We ran ωB97X-D3(BJ) on gaseous HfCl(NMe2)2 (name: chlorobis(dimethylamido)hafnium) and found that its zero-point energy is 4.481 eV.
When gaseous AsH(OMe)⁺ (singlet, cation of: hydrido(methoxo)arsenic) is calculated with ωB97X-D3(BJ), the zero-point energy is 1.365 eV, the lowest normal-mode frequency (harmonic) is 142 cm^-1 and the highest harmonic frequency is 3210 cm^-1.
When gaseous SbH2(OEt) (name: ethoxodihydridoantimony) is calculated with ωB97X-D3(BJ), the zero-point energy is 2.300 eV.
When gaseous Fe(PF3)2⁺ (quartet, cation of: bis(trifluorophosphine)iron) is calculated with ωB97X-D3(BJ), the zero-point energy is 0.588 eV.
When gaseous Pt(OH)2⁺ (doublet, cation of: dihydroxoplatinum) is calculated with ωB97X-D3(BJ) (remark: a ground state's spin is unsure), the zero-point energy is 0.741 eV, the lowest normal-mode frequency (harmonic) is 114 cm^-1 and the highest harmonic frequency is 3723 cm^-1.
We ran ωB97X-D3(BJ) on gaseous Mo(MeCp)(CO) (name: carbonyl(methylcyclopentadienyl)molybdenum) (remark: a ground state's spin is unsure) and found that its zero-point energy is 3.288 eV.
We ran ωB97X-D3(BJ) on gaseous HfCl3(NSi2H6)⁺ (doublet, cation of: trichloro(disilylamido)hafnium) and found that its zero-point energy is 1.614 eV.
We ran ωB97X-D3(BJ) on gaseous CoCp(N2)⁻ (doublet, anion of: (cyclopentadienyl)(dinitrogen)cobalt) and found that its zero-point energy is 2.436 eV.
When gaseous RhBr4⁻ (triplet, anion of: rhodium tetrabromide) is calculated with ωB97X-D3(BJ) (remark: a ground state's spin is unsure), the zero-point energy is 0.087 eV, the lowest normal-mode frequency (harmonic) is 36 cm^-1 and the highest harmonic frequency is 292 cm^-1.
We ran ωB97X-D3(BJ) on gaseous WH2Cl3⁻ (triplet, anion of: trichlorodihydridotungsten) and found that its zero-point energy is 0.459 eV, its lowest normal-mode frequency (harmonic) is 60 cm^-1 and its highest harmonic frequency is 2031 cm^-1.
When gaseous W(OH)⁺ (quintet, cation of: hydroxotungsten) is calculated with ωB97X-D3(BJ), the zero-point energy is 0.325 eV.
We ran ωB97X-D3(BJ) on gaseous RuF(OH)⁺ (quartet, cation of: fluoro(hydroxo)ruthenium) (remark: a ground state's spin is unsure) and found that its zero-point energy is 0.394 eV.
When gaseous Si(NH3)⁺ (doublet, cation of: amminesilicon) is calculated with ωB97X-D3(BJ), the zero-point energy is 1.015 eV, the lowest normal-mode frequency (harmonic) is 325 cm^-1 and the highest harmonic frequency is 3502 cm^-1.
When gaseous Ta(OMe)4⁻ (singlet, anion of: tetramethoxotantalum) is calculated with ωB97X-D3(BJ), the zero-point energy is 4.503 eV.
We ran ωB97X-D3(BJ) on gaseous Hf(NEt2)⁺ (singlet, cation of: (diethylamido)hafnium) and found that its zero-point energy is 3.789 eV.
We ran ωB97X-D3(BJ) on gaseous PdF3⁺ (singlet, cation of: palladium trifluoride) (remark: a ground state's spin is unsure) and found that its zero-point energy is 0.162 eV.
We ran ωB97X-D3(BJ) on gaseous AlH(NEtMe2)⁺ (doublet, cation of: (ethyldimethylamine)hydridoaluminium) and found that its zero-point energy is 4.321 eV.
We ran ωB97X-D3(BJ) on gaseous ZrF4(OMe2) (name: (dimethyl ether)tetrafluorozirconium) and found that its zero-point energy is 2.474 eV.
We ran ωB97X-D3(BJ) on gaseous P2H4⁺ (doublet, cation of: diphosphane) and found that its zero-point energy is 0.964 eV, its lowest normal-mode frequency (harmonic) is 284 cm^-1 and its highest harmonic frequency is 2529 cm^-1.
We ran ωB97X-D3(BJ) on gaseous IrMe2 (name: dimethyliridium) and found that its zero-point energy is 1.934 eV.
When gaseous Ca(OH)⁺ (singlet, cation of: hydroxocalcium) is calculated with ωB97X-D3(BJ), the zero-point energy is 0.352 eV.
When gaseous GeI (name: iodogermylidyne radical) is calculated with ωB97X-D3(BJ), the zero-point energy is 0.016 eV and the harmonic vibrational frequency is 264 cm^-1.
When gaseous ZrCpMe3⁻ (doublet, anion of: (cyclopentadienyl)trimethylzirconium) is calculated with ωB97X-D3(BJ), the zero-point energy is 5.029 eV.
We ran ωB97X-D3(BJ) on gaseous SeCl(OEt)⁻ (doublet, anion of: chloro(ethoxo)selenium) and found that its zero-point energy is 1.921 eV.